Task: estimate the MACE-MPA-0 (machine-learned potential) result for Al$_5$Ru$_2$Ti (Pmmm).
Answer: modulus of rigidity (Hill average) 48.00 GPa, VRH Young's modulus 130.7 GPa, VRH Poisson's ratio 0.361, longitudinal sound velocity v$_l$ (polycrystalline) 6.338 km s⁻¹, v$_t$ (polycrystal) 2.957 km s⁻¹ and θ$_D$ from the mean sound velocity 406.0 K

Q: What does SevenNet-l3i5 (machine-learned potential) give for Pt$_2$Au$_7$ (P-31m)?
A: The modulus of rigidity (Hill average) is 24.41 GPa, the VRH Young's modulus is 69.59 GPa, the stiffness matrix element C11 is 195.2 GPa, the stiffness matrix element C12 is 136.1 GPa, the stiffness matrix element C13 is 132.3 GPa and the stiffness matrix element C33 is 208.6 GPa.

Q: What does SevenNet-0 (machine-learned potential) give for FeAl$_2$V (Cccm) (remark: doubtful: it relaxed to a cell whose proportions differ from the given one's by over 8%)?
A: The modulus of rigidity (Hill average) is 40.19 GPa, the VRH Young's modulus is 110.7 GPa, the Γ-point frequency of the computational cell's topmost phonon branch is 393.3 cm^-1, the energy relative to the ordered I4/mmm structure is 12.43 meV per atom, the VRH Poisson's ratio is 0.377 and the longitudinal sound velocity v$_l$ (polycrystalline) is 6.396 km s⁻¹.

Task: estimate the rev-vdW-DF2 result for β-SnSe (Cmcm).
Answer: modulus of rigidity (Hill average) 19.11 GPa, VRH Young's modulus 48.66 GPa, energy relative to the Pnma phase 4.59 meV per atom and VRH Poisson's ratio 0.273
Experiment gives SnSe (Pnma) a shear modulus of 9.7 GPa (ultrasonic pulse echo). Experiment gives SnSe (α, Pnma) a Young's modulus of 39 GPa and a Poisson's ratio of 0.22.

Q: What does PET-OMat-S (machine-learned potential) give for Mn3Se4 (Fd-3m)?
A: The modulus of rigidity (Hill average) is 15.30 GPa, the VRH Young's modulus is 42.53 GPa, the stiffness matrix element C11 is 72.21 GPa, the stiffness matrix element C12 is 60.33 GPa, the stiffness matrix element C44 is 28.23 GPa and the VRH Poisson's ratio is 0.390.

Task: estimate the SevenNet-l3i5 (machine-learned potential) result for Pd$_3$Fe$_5$Pt$_2$ (P2/m).
Answer: modulus of rigidity (Hill average) 40.77 GPa, VRH Young's modulus 112.8 GPa, VRH Poisson's ratio 0.384, longitudinal sound velocity v$_l$ (polycrystalline) 4.291 km s⁻¹, v$_t$ (polycrystal) 1.861 km s⁻¹ and θ$_D$ from the mean sound velocity 260.0 K

Q: What does SevenNet-l3i5 (machine-learned potential) give for Co3Ni8 (C2/m)?
A: The modulus of rigidity (Hill average) is 100.4 GPa, the VRH Young's modulus is 262.7 GPa, the VRH Poisson's ratio is 0.308, the longitudinal sound velocity v$_l$ (polycrystalline) is 6.333 km s⁻¹, the v$_t$ (polycrystal) is 3.335 km s⁻¹ and the θ$_D$ from the mean sound velocity is 502.1 K.

Q: What does r²SCAN+rVV10 give for CoTeBr (P2$_1$/m) (keeping the CoTeI lattice)?
A: The modulus of rigidity (Hill average) is 12.80 GPa, the VRH Young's modulus is 29.47 GPa and the VRH Poisson's ratio is 0.151.

Task: estimate the MACE-MPA-0 (machine-learned potential) result for Bi$_2$Al$_2$Au$_5$Co (P3m1).
Answer: modulus of rigidity (Hill average) 7.74 GPa, VRH Young's modulus 22.37 GPa, stiffness matrix element C11 90.34 GPa, stiffness matrix element C12 70.48 GPa, stiffness matrix element C13 57.38 GPa and stiffness matrix element C33 70.70 GPa

Q: What does PET-OMAD-S (machine-learned potential) give for Ge$_7$SSe$_5$Te (R3m)?
A: The modulus of rigidity (Hill average) is 25.34 GPa, the VRH Young's modulus is 63.51 GPa, the stiffness matrix element C11 is 97.37 GPa, the stiffness matrix element C12 is 28.13 GPa, the stiffness matrix element C13 is 31.73 GPa and the stiffness matrix element C33 is 41.36 GPa.

Q: What does MACE-MPA-0 (machine-learned potential) give for ordered Mg$_{0.875}$Cd$_{0.125}$ (P-6m2)?
A: The modulus of rigidity (Hill average) is 18.32 GPa, the VRH Young's modulus is 47.39 GPa, the stiffness matrix element C11 is 61.79 GPa, the stiffness matrix element C12 is 27.81 GPa, the stiffness matrix element C13 is 23.74 GPa and the stiffness matrix element C33 is 69.93 GPa.

Q: What does PET-OMat-S (machine-learned potential) give for MnIn$_4$CuSe$_8$ (R3m)?
A: The modulus of rigidity (Hill average) is 17.65 GPa, the VRH Young's modulus is 47.75 GPa, the stiffness matrix element C11 is 87.22 GPa, the stiffness matrix element C12 is 41.19 GPa, the stiffness matrix element C13 is 34.53 GPa and the stiffness matrix element C33 is 91.08 GPa.

Task: estimate the PET-OMAD-S (machine-learned potential) result for Ga$_6$PtCa (P4/mmm).
Answer: modulus of rigidity (Hill average) 19.48 GPa, VRH Young's modulus 53.62 GPa, stiffness matrix element C11 91.36 GPa, stiffness matrix element C12 52.92 GPa, stiffness matrix element C13 66.80 GPa and stiffness matrix element C33 99.27 GPa

Q: What does DFT-PBEsol give for HgCa$_3$O (Pm-3m) (remark: doubtful)?
A: The modulus of rigidity (Hill average) is 34.54 GPa, the VRH Young's modulus is 85.69 GPa, the stiffness matrix element C11 is 87.12 GPa, the stiffness matrix element C12 is 38.95 GPa, the VRH Poisson's ratio is 0.240 and the longitudinal sound velocity v$_l$ (polycrystalline) is 4.446 km s⁻¹.

Task: estimate the GFN1-xTB (tight binding) result for CaAg$_2$Br$_4$ (C2/m).
Answer: modulus of rigidity (Hill average) 9.84 GPa, VRH Young's modulus 26.33 GPa, VRH Poisson's ratio 0.338, longitudinal sound velocity v$_l$ (polycrystalline) 2.932 km s⁻¹ and v$_t$ (polycrystal) 1.449 km s⁻¹

Q: What does PET-OMat-S (machine-learned potential) give for Ir$_2$FeIn (Fm-3m)?
A: The modulus of rigidity (Hill average) is 51.39 GPa, the VRH Young's modulus is 142.2 GPa, the stiffness matrix element C11 is 232.8 GPa, the stiffness matrix element C12 is 188.4 GPa, the stiffness matrix element C44 is 89.10 GPa and the VRH Poisson's ratio is 0.383.

Task: estimate the PET-OMat-S (machine-learned potential) result for BeCd$_3$SeTe$_3$ (P3m1).
Answer: modulus of rigidity (Hill average) 15.46 GPa, VRH Young's modulus 41.10 GPa, stiffness matrix element C11 57.94 GPa, stiffness matrix element C12 30.09 GPa, stiffness matrix element C13 26.04 GPa and stiffness matrix element C33 83.13 GPa

Q: What does DFT (r2SCAN) give for AlAs (Pa-3) (keeping the GaAs lattice)?
A: The modulus of rigidity (Hill average) is 50.61 GPa, the VRH Young's modulus is 123.8 GPa, the stiffness matrix element C11 is 139.3 GPa, the stiffness matrix element C12 is 42.11 GPa and the stiffness matrix element C44 is 51.98 GPa.
Experimentally, unstrained AlAs (F-43m) has a shear modulus of 44 GPa and a Young's modulus of 116 GPa.

Q: What does DFT (r2SCAN) give for Sr$_2$GeO$_2$S$_2$ (C2/m)?
A: The modulus of rigidity (Hill average) is 38.36 GPa, the VRH Young's modulus is 97.64 GPa, the VRH Poisson's ratio is 0.273, the longitudinal sound velocity v$_l$ (polycrystalline) is 5.276 km s⁻¹ and the v$_t$ (polycrystal) is 2.949 km s⁻¹.

Task: estimate the DFT-PBEsol result for FeAlAu$_2$O$_4$ (R-3m) (remark: doubtful).
Answer: modulus of rigidity (Hill average) 60.44 GPa, VRH Young's modulus 164.8 GPa, stiffness matrix element C11 277.9 GPa, stiffness matrix element C12 151.9 GPa, stiffness matrix element C13 135.9 GPa and stiffness matrix element C33 437.5 GPa

Q: What does PET-OMat-S (machine-learned potential) give for Au$_2$V (Immm) (remark: not the ground state; doubtful: it relaxed to a cell whose proportions differ from the given one's by over 8%)?
A: The modulus of rigidity (Hill average) is 38.50 GPa, the VRH Young's modulus is 104.9 GPa, the VRH Poisson's ratio is 0.362, the longitudinal sound velocity v$_l$ (polycrystalline) is 3.479 km s⁻¹, the v$_t$ (polycrystal) is 1.619 km s⁻¹ and the θ$_D$ from the mean sound velocity is 212.1 K.

Q: What does MEAM (force field) give for Pt$_3$Mo (Pmmm)?
A: The modulus of rigidity (Hill average) is 68.33 GPa, the VRH Young's modulus is 189.6 GPa, the energy relative to the Pmmn phase is 30.16 meV per atom, the VRH Poisson's ratio is 0.388, the longitudinal sound velocity v$_l$ (polycrystalline) is 4.430 km s⁻¹ and the v$_t$ (polycrystal) is 1.897 km s⁻¹.

Q: What does MACE-MPA-0+D3(BJ) (machine-learned potential) give for Pb2Lu2ZnW2O12 (R-3)?
A: The modulus of rigidity (Hill average) is 49.32 GPa, the VRH Young's modulus is 130.6 GPa, the stiffness matrix element C11 is 245.4 GPa, the stiffness matrix element C12 is 151.7 GPa, the stiffness matrix element C13 is 89.09 GPa and the stiffness matrix element C33 is 110.3 GPa.

Task: estimate the PET-MAD-S 1.6 (machine-learned potential) result for AgScGe$_2$ (P4/nmm).
Answer: modulus of rigidity (Hill average) 43.93 GPa, VRH Young's modulus 113.2 GPa, stiffness matrix element C11 138.8 GPa, stiffness matrix element C12 91.55 GPa, stiffness matrix element C13 56.99 GPa and stiffness matrix element C33 122.3 GPa